Computed values

Q: What does PBE give for the (1 0 0) HZO surface (No. 4) (15.1 Å film)?
A: The IP is 7.2 eV.

Q: What does PBE+D3(BJ) give for the (1 0 0) AlInO3 surface (No. 12) (6.3 Å film)?
A: The IP is 6.8 eV.